Computed values

compound & method & remark & ΔE_rxn (species adsorbed separately) [eV] \\
\hline
reaction cyclo[C(CH(CH)(CH2))CCHC(CH3)(O)CCH]* → CH3C(O)CCHC(CCH)CH(CH)CH2* on Ru(10-15) & r²SCAN+rVV10//rev-vdW-DF2 & not checked against measurements & -0.38 \\